Computed values

GaSi2Se (space group P3m1) / r²SCAN+rVV10 / bulk modulus 46 GPa
PbAl9P9Te2S36 (space group P1) / r²SCAN+rVV10 / volume 25.1 Å³ per atom
monoclinic Al4Ag6SrGe2O12 (space group #12) / r2SCAN meta-GGA / magnetic moment 0.00 μB per atom
hexagonal MoTa2SnSe3S3 (space group #173) / HSEsol / computed least direct gap 1.14 eV / density 7.07 g/cm³ / energy above competing phases 1 meV/atom
rhombohedral PdTlSe2 (space group #166) / HSE06 hybrid DFT / volume 29.7 Å³ per atom
monoclinic Pt2SrGe2(302) slab (space group #14) / r2SCAN meta-GGA / work function 3.84 eV
monoclinic MgSi10N14 (space group #11) / r2SCAN meta-GGA / formation energy -1.22 eV per atom
orthorhombic PdGeSe (space group #29) / r²SCAN+rVV10 / computed band gap 0.00 eV
KInTe (space group Pnma) / r2SCAN meta-GGA / density 4.00 g/cm³ / energy above competing phases 116 meV/atom / cohesive energy 2.58 eV/atom
cubic VAg3Se4 (space group #215) / r²SCAN+rVV10 / magnetic moment 0.00 μB per atom
CsTlBa2V2O8 (space group P21) / r2SCAN meta-GGA / density 5.56 g/cm³ / energy above competing phases 2 meV/atom / cohesive energy 5.50 eV/atom
tetragonal IrRh3Sc4(112) slab (space group #123) / r2SCAN meta-GGA / work function 4.05 eV
Hf10CuGa2Sb5 (space group Cm), (110) surface / r²SCAN+rVV10 / surface energy 1.82 J/m²
monoclinic YC (space group #12) / r²SCAN+rVV10, from the optical spectrum / plasma energy of the free electrons 2.94 eV
Cs2Cd2Te3 (space group C2/c) / r2SCAN meta-GGA / shear modulus 9 GPa / Young's modulus 24 GPa
trigonal Nb5Hf(10-12) slab (space group #164) / r²SCAN+rVV10 / work function 4.60 eV